Simulation summary

RuAl (CsCl type) fault set up as an APB on (1 1 0) with shift vector 1/2[1 -1 1] and ending at a shift close to [0.63 -0.63 0.5]
functional: r2SCAN meta-GGA
remark: not checked against measurements; it slid to another displacement vector as it relaxed
anti-phase boundary energy: 0.612 J m-2

the antiphase boundary on (3 1 0) with displacement vector 1/2[1 -1 1] in CsCl-type IrAl
functional: DFT (PBEsol)
remark: not checked against measurements
anti-phase boundary energy: 2.004 J m-2

a fault with a vector of about [0.44 -0.38 0.5], which began as the Ni-rich antiphase boundary on (2 1 0) with displacement vector 1/2[1 -1 1] in CsCl-type NiAl
functional: DFT (PBEsol)
remark: not checked against measurements; it slid to another displacement vector as it relaxed
APBE at the chemical potential of elemental Al: 1.555 J m-2

ScAl (CsCl type) (1 1 1) APB, Al-rich, displacement vector 1/2[1 -1 1]
functional: r2SCAN meta-GGA
remark: not checked against measurements
APBE at the chemical potential of elemental Al: 0.473 J m-2